Within HSE06 hybrid DFT, a defect pair of B on the Al site and Ca on the Al site (BAl–CaAl) in AlN (charge +1, spin 1, about C1 symmetry, nucleus: Al with 4 N at 1.84 to 1.92 Å, 1.88 Å from the atom with the most spin) (remark: the isotropic part lacks core polarization) is found to have an isotropic ²⁷Al HFCC of -26.0 MHz and an axial part b of the aluminum-27 hyperfine interaction (A∥ = A_iso + 2b) of 1.08 MHz. Within HSE06 hybrid DFT, a defect pair of C on the Al site and Zr on the Al site (CAl–ZrAl) in corundum (Al2O3) (charge +1, spin 1/2, about C3 symmetry, nucleus: Al with 6 O at 1.77 to 2.21 Å, 3.0 Å from the atom with the most spin, mean of 3 alike) (remark: this charge is never the stable one; the isotropic part lacks core polarization) is found to have an isotropic ²⁷Al HFCC of 6.30 MHz and an axial part b of the aluminum-27 hyperfine interaction (A∥ = A_iso + 2b) of 1.12 MHz.